Computed values

hydrogen interstitial defect in amorphous In-Ga-Zn oxide of metal composition In:Ga:Zn = 3:1:2, 168-atom sample no. 3, Fermi level at the conduction band minimum, against ½H2; HSE (remark: a learned potential made the glass; the activation energy is too high, to judge by measurements; corrected for the glass's own relaxation); formation plus migration energy for long-range diffusion, from the lowest-energy site, charge state +1: 0.11 eV
4H-SiC (space group P6_3mc), point defect V_Si, in its lowest form at each charge; HSE (remark: not checked against measurements); minimum principal component of the elastic dipole tensor, charge state -2, Fermi level at the valence band maximum (positive for expansion): 0.6 eV; middle of the three eigenvalues of the elastic dipole P, charge state q = -2, Fermi level pinned at the VBM, P > 0 for expansion: 0.6 eV; highest elastic dipole principal value for the defect with charge -2, Fermi level at the top of the valence band (expansion positive): 14.4 eV
gas-phase reaction WCl5 + Si(NH2)4 → W(NHSi(NH2)3)Cl4 + HCl, second reactant: a molecular model of an amino group; surface modeled: silicon nitride; ωB97X-D3(BJ); distance between the W and Cl atoms of the reacting bond in the first reactant: 2.30 Å; W–Cl Mayer bond order in the first reactant (reacting bond): 1.10; Hirshfeld partial charge on the W atom of the first reactant: 0.51 e; H–N bond length (reacting bond, second reactant): 1.01 Å; Mayer bond order in reactant 2 of the H–N bond involved in the reaction: 0.95
tetragonal HfO2:Lu,Ta (P42/nmc, 12.5% Lu and 12.5% Ta relative to all cations), stress-free, one quasi-random Hf24Lu4Ta4O64 cell; r2SCAN+rVV10 (remark: the tetragonal cell is distorted, and is tetragonal only on average); average transverse effective charge Z*T of Lu: 3.96 e; average transverse effective charge Z*T of Hf: 5.29 e; average transverse effective charge Z*T of Ta: 6.03 e; average transverse effective charge Z*T of O: -2.61 e
gas-phase ion-pair formation e⁻ + SnMeBr → SnBr⁺ + CH3⁻ + e⁻; ωB97M-V//ωB97X-D3(BJ) (remark: not checked against measurements); thermodynamic threshold (T = 0 K): 9.39 eV
gas-phase reaction SiH(CH3)3 + HCl → SiCl(CH3)3 + H2; ωB97X-D3(BJ); r_Si–Cl (new bond in product 1): 2.08 Å; Mayer bond order of the new Si-Cl bond in the first product: 1.09; partial atomic charge (Hirshfeld) on Si in product 1: 0.39 e; r(H-H) for the newly formed bond in product 2: 0.76 Å; Mayer bond order of the new H-H bond in the second product: 1.00
amorphous InGaZnO4 of low density (5.24 g/cm³), O atom (neighbours Ga at 1.82 Å (which has 3 O), Zn at 1.92 Å (4 O), In at 2.24 Å (6 O); 1.96 Å from the defect) at an O vacancy (charge +1; the missing O was bonded to 1 Ga and 2 Zn; nearest metals Ga at 1.5 Å, Zn at 1.8 Å, Zn at 2.1 Å, Zn at 3.4 Å and Ga at 3.6 Å); LAK on r2SCAN geometries (remark: a learned potential made the glass; this form is never the stable one in HSE06); s-orbital spin population in the atom's PAW sphere: 0.006 electrons; p-orbital spin population in the atom's PAW sphere: 0.069 electrons
SiH(NMe2)3 adsorbed on bare TiN(100), coverage 0.86 per nm², intact; r2SCAN+rVV10; shortest bond length between an N atom of the adsorbate and an Ti atom of the surface: 2.29 Å; shortest bond length between an H atom of the adsorbate and an Ti atom of the surface: 1.86 Å; shortest bond length between an Si atom of the adsorbate and an N atom of the surface: 1.81 Å; largest change in Si–N bond distance upon adsorption: 0.250 Å; largest change in Si–H bond distance upon adsorption: 0.169 Å; largest change in C–N bond distance upon adsorption: 0.029 Å
the reaction Al(CH3CH(CH2)CH3)Cl* → AlCl* + CH3CH(CH2)CH3* on Al/Rh-terminated RhAl(110); RPBE//rev-vdW-DF2 (remark: this method puts whole depositions too far uphill); reaction energy for separately adsorbed reactants and products: 0.11 eV
the gas-phase ion-pair formation e⁻ + SiMe3(NC4H8) → SiMe2(NC4H8)⁺ + CH3⁻ + e⁻, ligand: pyrrolidino; B2GP-PLYP-D3(BJ)//ωB97X-D3(BJ) (remark: not checked against measurements); thermodynamic threshold (T = 0 K): 9.05 eV
BH3 adsorbed on hydroxylated monoclinic HfO2(-111), with 2.3 terminal OH and 2.3 bridging OH per nm², coverage 0.76 per nm², intact; RPBE-D3//r2SCAN+rVV10 (remark: not checked against measurements; counts from the monomer, though the vapour can be largely dimers); adsorption energy (negative if bound): -1.72 eV
Si–Ge bond cleavage in SiHF2-GeH3 (a cluster model of SiGe) by OH⁻ in aqueous solution, 3 further explicit waters, etchant at 1 mol/L, associative path; ωB97M-V/SMD//B3LYP-D4 (remark: this method missed its lab check; rough, as its top isn't a saddle; ωB97M-V's barriers for Ge and SiGe are far above those from measured etch rates); Gibbs free energy of activation ΔG‡ at 25 °C for the greatest climb from the reactants or any previously reached minimum: 37.4 kJ mol⁻¹; per-bond log10 TST rate (rate in s⁻¹) for 1 M etchant at T = 25 °C: 6.2; log10 of the bimolecular Eyring rate constant per bond (L mol⁻¹ s⁻¹, 25 °C, dilute limit): 6.2
interstitial O2 molecule in 3:1:1 amorphous In-Ga-Zn oxide (ratio In:Ga:Zn), Fermi level at the conduction band minimum, against O2 gas; HISS (remark: a learned potential made the glass; not checked against measurements, and a related check on crystals missed; without dispersion); standard deviation of the defect formation energy over void-adjacent sites (q = 0): 0.31 eV; standard deviation of the defect formation energy over void-adjacent sites (q = -1): 0.37 eV; standard deviation of the defect formation energy over void-adjacent sites (q = -2): 0.35 eV
Al (space group Fm-3m), freestanding 1.79-nm-thick (100)-oriented thin film, 9 atomic layers; PBEsol on rescaled r2SCAN geometries (remark: not checked against measurements); E − E_bulk per atom at 0 K: 0.124 eV atom⁻¹; excess energy per unit nominal surface area at 0 K: 1.10 J/m2
amorphous phase of In-Ga-Zn-O with 2:2:1 cation stoichiometry, Zn atom (bonded to 4 O; 3.69 Å from the defect) at interstitial H (charge -1; as a hydroxyl; nearest metals In at 2.6 Å, In at 2.6 Å, In at 2.8 Å, Zn at 3.1 Å and In at 3.2 Å); r²SCAN (remark: such values missed their lab check; a learned potential made the glass; metals trap two of the electrons, and in HSE06 such forms are almost never as stable as charge +1; includes a lasting rearrangement of the glass); electric quadrupole interaction constant C_Q(⁶⁷Zn): 16.6 MHz; EFG asymmetry parameter η: 0.56
lone Au adatom on free-standing phosphorene-like (puckered) monolayer GeSe; HSE (remark: such sites, shapes and spins missed their lab check); total magnetic moment (spin only) in charge state +1: 0.0 μ_B; d_min(Au–Ge) in charge state +1: 2.37 Å; height of the Au atom above the outermost atomic plane (q = +1): 1.06 Å; Bader (QTAIM) charge of the Au atom, q = +1: -0.12 e; total magnetic moment (spin only) in charge state 0: 1 μ_B; d_min(Au–Ge) in charge state 0: 2.57 Å